Calculated properties

DFT-LDA predicts that the (110) face of orthorhombic intermetallic KHg2 (Imma, No. 74) (4.3 Å film) has a work function of 3.04 eV.
RPBE predicts that a 2D sheet of monoclinic HfSnSe2Te2 (P2/m, No. 10) (1 layer) has a work function of 5.41 eV.
GGA-PBE gives the (100) face of orthorhombic intermetallic NbMo (Cmmm, No. 65) (6.5 Å film) a work function of 3.75 eV.
GGA-PBE gives the (110) face of tetragonal intermetallic NaBi (P4/mmm, No. 123) (4.9 Å film) a work function of 3.00 eV.
GGA-PBE gives the (110) face of tetragonal intermetallic VCoCuAl (P4mm, No. 99) (3.9 Å film) a work function of 4.54 eV.
GGA-PBE gives the (110) face of tetragonal HfZrCN (P4/mmm, No. 123) (4.6 Å film) a work function of 2.59 eV.
HSE06 hybrid DFT predicts that a neutral Sc vacancy (next to 3 Se and 3 Te) in a sheet of BiSc3Se2Te3S (20-atom cell) (remark: doubtful) has a work function of 6.33 eV.
GGA-PBE predicts that the (001) face of anti-rutile dititanium nitride (4.5 Å film) has a work function of 3.22 eV.
GGA-PBEsol gives a thin film exposing the (10-10) face of palladium (Pd) (about 9 Å thick, with Ru for the outermost Pd) a work function of 5.38 eV.
GGA-PBE predicts that the point defect C(P) (site 1 of 2) in a sheet of ordered Ge2PBr0.5Cl0.5 (25% C) (remark: doubtful) has a work function of 5.20 eV.
optB88-vdW gives a 2D sheet of monoclinic NbWS2Se2 (Cm, No. 8) (2 layers) (remark: doubtful) a work function of 6.03 eV.
DFT-LDA gives a thin film exposing the (111) face of tantalum (Ta) (about 10 Å thick, with Ti for the outermost Ta) a work function of 2.99 eV.